First-principles data

| Compound | System | Functional | Remark | kB T² d ln k_des/dT for the gaseous product at 250 °C [eV] | Decadic logarithm of the rate constant for release of the gaseous product from the surface in s⁻¹ at 250 °C |
|---|---|---|---|---|---|
| methyl-terminated amorphous SiO₂ with residual OH (2.8 Si-CH₃ and 1.4 OH per nm²), a model of SiOCH | reaction O-H* + AlEt3 → O-AlEt2* + C2H6 (AlEt3 = triethylaluminium), 10 Pa gas pressure, 1.45 nm² cell | transition-state theory on rev-vdW-DF2//r2SCAN+rVV10 | not checked against measurements; one patch of a glass that a learned potential made; the slab may have a lower form | 0.30 | 12.0 |
| a-Al₂O₃ (7.2 OH/nm²) | reaction C11H19O2* + H* → Hthd at a full inhibitor layer of 2,2,6,6-tetramethyl-3,5-heptanedione (enol) (bound by Hthd + OH* → C11H19O2* + H2O; 1.8 per nm²), 1.11 nm² supercell | transition-state theory on ωB97M-V//r2SCAN+rVV10 | r2SCAN+rVV10 missed its lab check on layers' densities and losses; one patch of a glass that a learned potential made; the slab has a lower form | 1.55 | 3.5 |
| β-Si₃N₄(0001) surface with OH and NH densities of 6.0 and 6.0 nm⁻², respectively | reaction O-H* + Ru(EtCp)2 → O-Ru(EtCp)* + EtCpH (Ru(EtCp)2 = bis(ethylcyclopentadienyl)ruthenium) at a full inhibitor layer of (dimethylamino)trimethylsilane (bound by SiMe3(NMe2) + H* → SiC3H9* + C2H7N; 2.0 per nm²), less one molecule per cell,, 10 Pa gas pressure, 1.50 nm² cell | transition-state theory on HSE06-D3(BJ)//r2SCAN+rVV10 | not checked against measurements; the slab has a lower form; with estimated vibrations | 1.40 | 6.2 |
| a-HfO₂ (6.7 OH/nm²) | reaction Ru(tmm)(CO)3 → Ru(tmm)(CO)2* + CO (Ru(tmm)(CO)3 = tricarbonyl(trimethylenemethane)ruthenium) at a full inhibitor layer of bis(dimethylamino)dimethylsilane (bound by SiMe2(NMe2)2 + H* → SiC4H12N* + C2H7N; 1.7 per nm²), less one molecule per cell,, 10 Pa gas pressure, 1.19 nm² cell | transition-state theory on HSE06-D3(BJ)//r2SCAN+rVV10 | not checked against measurements; one patch of a glass that a learned potential made; with estimated vibrations | 0.41 | 9.9 |